compound  space group  method  mean distance from the Ru site to its 10 nearest neighbours [Å]
monoclinic Ru3PtGeSi3  Pm  GGA-PBEsol  2.656
monoclinic Ni2RuCoGe4  Pm  GGA-PBEsol  2.620
monoclinic RuPtGeSi  Pm  GGA-PBEsol  2.669
Ru2MoGe2Si4  Cm  GGA-PBE  2.674
monoclinic Ni2Ru2GeSi3  Pm  GGA-PBEsol  2.608
monoclinic RuPtIr2Si4  Pm  GGA-PBEsol  2.643
monoclinic RuPdSi2  P21/m  GGA-PBE  2.655